Within DFT (LDA), wurtzite GaN (10-10) (film 8.3 angstroms in thickness) (remark: doubtful: it includes the strain energy of another functional's geometry) is found to have a surface energy of 1.90 J m-2.

The In(Zn) defect in trigonal MgTe2Zn (P3m1, no. 156) (25% In-doped, under -0.8% (0001) epitaxial strain) was studied in DFT (LDA), where its theoretical largest gap near E_F equals 0.738 eV and its theoretical electronic gap between occupied and empty levels equals 0.000 eV.

Within HSE06@PBE, a freestanding sheet of 4H-S2Sn (3-layer slab) is found to have a VBM depth below vacuum of 7.26 eV. Experiment gives S2Sn (P-3m1) an ionisation energy of 6.54 eV.

The (100) surface of ε-Ag3Sn (Pmmn) (9.5 Å film) was studied in DFT (LDA), where its electron work function equals 4.76 eV.